Simulation summary

With B3PW91, we obtain for Ga₂B₂AsPSb₂ (space group C2, #5) an enthalpy of mixing ΔH_mix from the I212121 end members GaBPSb and GaBAsSb of -3.224 meV per atom.